- CHF$_3$ at the mono-Cl-terminated Si(111) surface, one Cl per topmost Si, adsorbed without dissociation, 0.87/nm²: r2SCAN+rVV10 smallest interatomic distance between non-bonded adsorbate H and surface Cl atoms 2.89 Å, largest C-F bond length change upon adsorption 0.002 Å, largest C-H bond length change upon adsorption 0.000 Å
- aniline adsorbed on β-Si3N4(0001) with 6.0 Cl and 6.0 NH per nm², coverage 0.67 per nm², intact: r2SCAN+rVV10 smallest interatomic distance between non-bonded adsorbate H and surface Cl atoms 2.90 Å